First-principles data

Calculations on an O_{i} center in Hf2 Ir1 Re1 [Fm-3m] with r2SCAN yield a binding energy E_b of one inserted O atom of 1.65 eV, a relaxation volume Ω_rel of an interstitial oxygen atom of 7.2 Å³ and a M_tot(host cell + one O atom) − M_tot(host cell) of 0.00 μ_B.
With r2SCAN, we obtain for an O_{i} center in Ge3 Os8 Ti5 [Pm-3m] a binding energy E_b of one inserted O atom of 0.37 eV, a relaxation volume Ω_rel of an interstitial oxygen atom of 9.7 Å³ and a M_tot(host cell + one O atom) − M_tot(host cell) of 0.00 μ_B.
Calculations on an O_{i} center in Hf4 K1 N1 O1 Rb1 Sb4 [P4/mmm] with r2SCAN yield a binding energy E_b of one inserted O atom of 2.90 eV, a relaxation volume Ω_rel of an interstitial oxygen atom of 28.2 Å³ and a M_tot(host cell + one O atom) − M_tot(host cell) of 0.00 μ_B.
Calculations on an O_{i} center in Sb2 Si1 Zr6 [P-6] with r2SCAN yield a binding energy E_b of one inserted O atom of 4.33 eV, a relaxation volume Ω_rel of an interstitial oxygen atom of 7.1 Å³ and a M_tot(host cell + one O atom) − M_tot(host cell) of 0.00 μ_B.
With r2SCAN, we obtain for interstitial O in Ba5Sn2O9 [C2] a binding energy E_b of one inserted O atom of 0.64 eV, a relaxation volume Ω_rel of an interstitial oxygen atom of 5.7 Å³ and a M_tot(host cell + one O atom) − M_tot(host cell) of 0.00 μ_B.
Calculations on an O_{i} center in B18 Ti8 V1 [P6/mmm] with r2SCAN yield a binding energy E_b of one inserted O atom of -2.06 eV.